First-principles data

Pd4H3 [R-3m] by rev-vdW-DF2 => formation energy -0.06 eV/atom
Ag3CuMg4Sb4 [Cc, monoclinic] by r2SCAN meta-GGA => shear modulus μ 25 GPa, Young's modulus 67 GPa